Computed values

Crystal & Space group & Case & Method & Remark & Surface energy [J/m²] \\
\hline
scandium nickel aluminum nitride (ScNiAlN) & P4/nmm, no. 129 & (100) facet, 9.9 Å thick & MS-B86bl & doubtful: it includes the strain energy of another functional's geometry & 1.6 \\
Ir-Pt compound IrPt & P4/nmm, no. 129 & (100) facet, 5.5 Å thick & DFT (PBEsol) & - & 2.5 \\
Y-Zn-Ga compound YZn$_{4}$Ga$_{2}$ & Cmmm, no. 65 & (110) facet, 11.6 Å thick & r2SCAN meta-GGA & - & 1.2 \\
K-Ga compound KGa & Pnma, no. 62 & (010) facet, 8.9 Å thick & MACE-MPA-0 (machine-learned potential) & - & 0.4 \\
silver cadmium gallium oxide (AgCd$_{2}$GaO$_{4}$) & I-42m, no. 121 & (100) facet, 5.1 Å thick & HSE06 hybrid DFT & doubtful: it includes the strain energy of another functional's geometry & 1.1 \\
InAl4PSb4 & I-4 & (100) surface, 9.6 Å film & MACE-MPA-0+D3(BJ) (machine-learned potential) & - & 0.9 \\
distrontium silicate & Fddd, no. 70 & (001) facet, 12.9 Å thick & r²SCAN+D4 & doubtful: it includes the strain energy of another functional's geometry & 0.9 \\
Nb2Pd & Fmmm & (100) surface, 9.0 Å film & optB86b-vdW & doubtful: it includes the strain energy of another functional's geometry & 2.6 \\
Pd-Ni-Cu-In compound PdNiCuIn$_{2}$ & P3m1, no. 156 & (11-20) facet, 8.6 Å thick & HSE06 hybrid DFT & doubtful: it includes the strain energy of another functional's geometry & 1.0 \\
GdOs2Si2 & I4/mmm & (100) surface, 4.1 Å film & r2SCAN meta-GGA & doubtful: it includes the strain energy of another functional's geometry & 2.4 \\
Au$_{2}$GeSb & R-3m, no. 166 & (11-20) facet, 5.9 Å thick & r²SCAN+SOC & doubtful: it includes the strain energy of another functional's geometry & 0.6 \\
MgLaGa2Al & I-4m2 & (100) surface, 4.3 Å film & DFT (PBEsol) & - & 1.1 \\
Zr5MnSb2 & I4/mcm & (101) surface, 12.2 Å film & MS-PBEl & doubtful: it includes the strain energy of another functional's geometry & 1.6 \\
TiV2WN2 & Imm2 & (100) surface, 7.9 Å film & HSE12 & doubtful: it includes the strain energy of another functional's geometry & 2.0 \\
CaY4Rh5 & P4/mmm & (110) surface, 9.6 Å film & HSE06 hybrid DFT & doubtful: it includes the strain energy of another functional's geometry & 1.3 \\
gallium indium arsenide (GaInAs$_{2}$) & Pmc2$_{1}$, no. 26 & (110) facet, 7.2 Å thick & r2SCAN meta-GGA & - & 0.5 \\
rutile tungsten(IV) oxide & P4$_{2}$/mnm, no. 136 & (101) facet, 7.1 Å thick & DFT (PBEsol) & - & 1.7 \\
BC$_{2}$LaY & I4mm, no. 107 & (100) facet, 11.2 Å thick & DFT (PBEsol) & doubtful: the cells may differ in a second way, such as a distortion that only some of them made, so their differences needn't come from the stated change & 1.5 \\
CaH2F4 & Fddd & (010) surface, 7.5 Å film & r2SCAN meta-GGA & - & 0.5 \\
Ba-Ca-La compound BaCaLa & P4/nmm, no. 129 & (100) facet, 5.9 Å thick & DFT (PBEsol) & - & 0.6 \\
AsIrTe & P2$_{1}$/c, no. 14 & (110) facet, 13.1 Å thick & HSE06 hybrid DFT & doubtful: it includes the strain energy of another functional's geometry & 1.6 \\
potassium tantalum oxide & R-3, no. 148 & (11-20) facet, 8.1 Å thick & MACE-MPA-0 (machine-learned potential) & - & 0.4 \\
L12 Rh$_{3}$V & - & (311) facet, 4.5 Å thick & PET-MAD-S 1.6 (machine-learned potential) & - & 2.7 \\
Ti-Al compound TiAl$_{5}$ & C2/m, no. 12 & (010) facet, 4.3 Å thick & MACE-MPA-0 (machine-learned potential) & - & 1.0 \\
GeK$_{2}$MgSe$_{4}$ & I-42m, no. 121 & (001) facet, 10.0 Å thick & WC & doubtful: it includes the strain energy of another functional's geometry & 0.8 \\
Nb-Co-In compound Nb$_{2}$Co$_{2}$In & P4/mbm, no. 127 & (100) facet, 7.0 Å thick & HSE06 hybrid DFT & doubtful: it includes the strain energy of another functional's geometry & 2.2 \\
Rh-Cu compound RhCu & I4$_{1}$/amd, no. 141 & (001) facet, 11.1 Å thick & HSE06 hybrid DFT & doubtful: it includes the strain energy of another functional's geometry & 2.1 \\
Fe-Co-Pd compound Fe$_{2}$Co$_{3}$Pd$_{3}$ & P3m1, no. 156 & (11-20) facet, 4.0 Å thick & HSE06 hybrid DFT & doubtful: it includes the strain energy of another functional's geometry & 1.8 \\
CoGeSc$_{2}$Si & C2/m, no. 12 & (010) facet, 5.9 Å thick & GAM & doubtful: it includes the strain energy of another functional's geometry & 2.0 \\
Co-Ni-Al compound Co$_{2}$NiAl & I-4m2, no. 119 & (100) facet, 3.6 Å thick & DFT-LDA & - & 2.7 \\
V3Cr4 & R3m & (11-20) surface, 4.0 Å film & r²SCAN+rVV10 & doubtful: it includes the strain energy of another functional's geometry & 3.5 \\
scandium bismuth telluride (Sc$_{5}$BiTe$_{4}$) & Immm, no. 71 & (010) facet, 8.8 Å thick & r2SCAN meta-GGA & - & 0.4 \\